{"compound": "Ba1 Ca2 Mg1", "space_group": "P4mm, no. 99", "method": "r2SCAN meta-GGA", "NN Ca–Mg separation [Å]": 3.42, "NN Ba–Mg separation [Å]": 3.80, "shortest Ca–Ca bond length [Å]": 3.84}